{"formula": "slab of Ge(110) whose top-layer atoms are each capped with one H", "case": "etch step (*Ge)(*GeH)2GeH + HCl(g) → (*Ge)(*GeH)2GeCl + H2(g) (HCl replacing H), 1.36 nm² cell", "xc": "HSE06-D3(BJ)//r2SCAN+rVV10", "remark": "r2SCAN+rVV10 missed its lab check on barriers", "activation barrier (from the adsorbed state) [eV]": 1.39, "transition-state energy (relative to the separated reactants) [eV]": 1.21}
{"formula": "bond scission of adsorbed BHCl₂ that gives BCl₂* and H* on ruthenium (0001)", "xc": "r2SCAN+rVV10//rev-vdW-DF2", "remark": "the same calculation in rev-vdW-DF2 missed its lab check", "activation barrier from the adsorbed reactant [eV]": 0.16, "energy of the transition state relative to the gas-phase reactant [eV]": -2.38}